First-principles data

PET-OMat-S (machine-learned potential) predicts that Cu4In4MgPb5 (C2/m) has a highest Gamma-point phonon wavenumber of the calculated cell of 208.3 cm-1.